r2SCAN gives the (0001) surface of Zn8Ti12N9 in P-3 an electron work function of 4.2 eV.
r2SCAN predicts that the (110) facet of Sc-Ru-Pt compound Sc<sub>2</sub>RuPt in Fm-3m has an electron work function of 4.1 eV.
r2SCAN predicts that the (101) facet of Sr-Ni-Cu compound Sr<sub>3</sub>NiCu<sub>2</sub> in Pnma (no spin) has an electron work function of 2.3 eV.
r2SCAN predicts that the (11-20) facet of barium copper zinc silicide (Ba<sub>4</sub>CuZn<sub>3</sub>Si<sub>19</sub>) in R3c has an electron work function of 3.8 eV.